Calculated properties

surface reaction COH_ads → OH_ads + C_ads over Mo(110) by r2SCAN+rVV10//rev-vdW-DF2 (remark: the same calculation in rev-vdW-DF2 missed its lab check) -> activation barrier from the adsorbed reactant 0.76 eV
gas-phase reaction Ti(MeCp)(NMe2)3 → Ti(MeCp)H(NMe2)2 + MeN=CH2 by transition-state theory on CCSD(T)//PBE0-D3(BJ) (remark: not checked against measurements) -> log10 of the high-pressure rate constant in s⁻¹ (200 °C) -11.4, log10 of the high-pressure rate constant in s⁻¹ (300 °C) -7.3, log10 of the high-pressure rate constant in s⁻¹ (400 °C) -4.3